a stack of MoSe2, MoSe2 and WSe2 (bottom to top) in AbA CaC AcA stacking, sites lettered from the bottom, anions in capitals, strained to a common lattice; rev-vdW-DF2 (remark: not checked against measurements); unit-cell parameter: 3.296 Å; areal binding energy per interlayer interface: 22.82 meV Å⁻²; potential step (top vacuum minus bottom vacuum): 94.9 mV; vertical electric polarisation P_2D (upwards taken as positive): 0.840 pC/m
Ge-O bond-breaking step for Ge (cluster model GeH<sub>2</sub>(GeH<sub>3</sub>)-OH) reacting with HCl in water, 3 additional explicit water molecules, 1 M preassociated etchant, associative pathway; ωB97M-V/SMD//B3LYP-D4 (remark: this method missed its lab check); ΔG‡ component at 25 °C from the electronic energy in vacuum: -24.4 kJ mol⁻¹; implicit solvation term in ΔG‡ (25 °C): -0.5 kJ mol⁻¹; ΔZPE term of the free-energy barrier ΔG‡ at 25 °C: -0.7 kJ mol⁻¹; finite-temperature enthalpy correction to the Gibbs free energy barrier (without ZPVE) at 25 °C: 1.4 kJ mol⁻¹; entropy term (-TΔS) of the free energy barrier at 25 °C: 48.0 kJ mol⁻¹